When adsorbed cyclo[C(C(CH)(CH$_{3}$))CHCHC(CH$_{3}$)CHCH] on the Ru(10-11) surface is calculated with rev-vdW-DF2, the shortest bond from adsorbate C to surface Ru is 2.05 Å and the longest C-C bond length within the adsorbate is 1.52 Å.

When acetylacetone (enol) adsorbed on bare RuAl(110) (coverage 1.00 per nm², intact) is calculated with vdW-DF2, the shortest bond from adsorbate C to surface Ru is 2.16 Å.